barium disilicate (space group Pnma) was studied in r2SCAN+rVV10, where its mass density equals 3.82 g/cc, its energy above the convex hull of competing phases equals -5 meV/atom and its cohesive energy (E_coh) equals 6.45 eV atom⁻¹. As measured, it has a density of 3.73 g/cm³ (given as specific gravity).
PrBr2Cl (space group P21/m) was studied in r2SCAN+rVV10, where its CB to CB+1 separation ΔE at the CBM k-point equals 0.28 eV, its minimum VB1–VB2 splitting over states near the VBM equals 0.06 eV, its m_h* along the lightest direction equals 1.74 m_0, its highest hole effective mass in any crystal direction equals 5.37 m_0, its magnitude of the exchange splitting of the valence band edge equals 0.00 eV and its energy separation to the next band at the valence band maximum equals 0.49 eV.
Within r2SCAN+rVV10, vanadium pentoxide (space group Fdd2) is found to have a mass density of 2.70 g/cc, an energy above the convex hull of competing phases of 83 meV/atom and a cohesive energy (E_coh) of 5.87 eV atom⁻¹. As measured, V2O5 (Pmmn) has a cohesive energy of 5.68 eV per atom (atomization enthalpy at 298 K, from measured heats, thermochemical cycle). As measured, V2O5 (rhombic, Pmmn) has a density of 3.357 g/cm³ (291 K).
SrAl2ThO6 (space group P4/mmm) was studied in DD-RSH-CAM with spin-orbit coupling, where its calculated E_g^dir − E_g (DD-RSH-CAM) equals 0.10 eV.
Within r²SCAN, the cesium nickel platinum germanide Cs2NiPt3Ge4 (space group I212121) is found to have a mass density of 7.83 g/cc, an energy above the convex hull of competing phases of 26 meV/atom, a cohesive energy (E_coh) of 4.29 eV atom⁻¹ and a total DOS at the Fermi energy of 0.28 per eV per atom.
the barium iridium oxide Ba3Ir2O9 (space group P63/mmc) was studied in r²SCAN, where its compression modulus equals 76 GPa.
Within derived from a search for surface states (r2SCAN), the gallium aluminum phosphide GaAlP2 (space group P-4m2) (remark: may differ on a face or cut of like energy) is found to have a bulk bandgap retention at the surface with a semilocal functional of 76 %.
Within an optimally tuned hybrid (PBE-based, with a spin-orbit correction), potassium trimolybdate (space group C2/c) is found to have a calculated smallest vertical gap minus fundamental gap at the optimally tuned hybrid level of 0.00 eV.
Within r2SCAN+rVV10, Al5AgTe2Se6 (space group C2) is found to have a compression modulus of 42 GPa.
Within r²SCAN, melilite-type ZnCa2Ge2O7 is found to have a total magnetic moment per atom of 0.00 μB per atom.
zirconia (space group P21/m) was studied in r²SCAN, where its mass density equals 5.77 g/cc, its energy above the convex hull of competing phases equals 20 meV/atom and its cohesive energy (E_coh) equals 7.51 eV atom⁻¹. In the lab, ZrO2 (P21/c) shows a cohesive energy of 7.59 eV per atom (atomization enthalpy at 298 K, from measured heats, thermochemical cycle). In the lab, ZrO2 (phase not stated) shows a density of 5850 kg/m³.
Within r²SCAN, a (111) slab of yttrium nickel nitride Y2NiN (space group Cmcm) (no spin) is found to have a surface energy σ of 1.03 J m⁻².
Within r²SCAN, a (011) slab of potassium scandium niobium sulfide KSc2NbS4 (space group P2/c) (remark: perhaps lowered by a distortion) is found to have a surface energy σ of 0.60 J m⁻².
intermetallic Y2MgNi2 (space group P4/mbm) was studied in GGA-PBEsol, where its formation enthalpy equals -0.36 eV atom⁻¹.
Within r²SCAN, CuMg30GaV16O72 (space group P3) is found to have a total magnetic moment per atom of 0.00 μB per atom.
Within r²SCAN, a (001) slab of cobalt tin ruthenium telluride Co5Sn11Ru3Te13 (space group P-1) (slab: large) is found to have an energy of fluorine adsorption with the regularized-restored SCAN (r²SCAN) functional of -0.85 eV.
The (001) surface of Ca3LaFe8As8 (space group P222) was studied in r²SCAN, where its surface energy σ equals 0.62 J m⁻².
Ti4ON3 (space group Pm-3m) was studied in r²SCAN, where its calculated band-gap energy equals 0.00 eV.
A (0001) slab of niobium diselenide (space group P-62c) was studied in r2SCAN+rVV10, where its surface energy σ equals 0.15 J m⁻².
In3SbSe3 (space group P3m1) was studied in r2SCAN+rVV10, where its compression modulus equals 26 GPa.
Within r2SCAN+rVV10, Y3KO4F2 (space group P-3m1) is found to have a volume per atom of 14.8 Å3/atom.
the palladium scandium gallium oxide Pd2Sc23Ga7O48 (space group P1) was studied in HSE06, where its calculated band-gap energy equals 2.23 eV.
Within r²SCAN, K2NaTlCa4Re4O20 (space group Pmma) is found to have a formation enthalpy of -2.27 eV atom⁻¹.
Ca6Ge8SbO24 (space group C2) was studied in r²SCAN, where its total magnetic moment per atom equals 0.00 μB per atom.
Within r2SCAN+rVV10, BaInCl (space group R-3m) is found to have a formation enthalpy of -1.74 eV atom⁻¹.
The (10-12) surface of Sc3PtIn2 (space group P-3m1) was studied in r²SCAN, where its work function equals 4.11 eV.
A (0001) slab of Ti3NaO2N2 (space group R-3m) (slab: large) was studied in BEEF-vdW, on RPBE's structures, where its ΔE_CO* (BEEF-vdW) equals -0.51 eV.
Within r2SCANh, the nickel iron oxide Ni7FeO8 (space group Fm-3m) is found to have a mass density of 6.76 g/cc and an energy above the convex hull of competing phases of 31 meV/atom.
Al at the Ti position (Al(Ti)) in Ti3GaNdPb2SrO12 (space group P21) was studied in the study of a defect (r2SCAN, against HSE06's band edges, with one trapped carrier's self-interaction removed), where its defect formation energy (DFE) with E_F at the center of the band gap, under defect-favoring growth conditions equals 0.09 eV.
Al4GaAs3P2 (space group Cmc21) was studied in HSE06, where its calculated band-gap energy equals 2.26 eV.
InSiO3 (space group C2/c) was studied in r²SCAN, where its mass density equals 4.98 g/cc, its energy above the convex hull of competing phases equals 130 meV/atom and its cohesive energy (E_coh) equals 5.43 eV atom⁻¹.
SrCa14EuO32 (space group Cm) was studied in r²SCAN, where its calculated band-gap energy equals 0.48 eV.